Calculated properties

[PET-OMAD-S (machine-learned potential)] LiBe₂PbGe (P4/nmm, #129): ΔHf = 0.15 eV atom⁻¹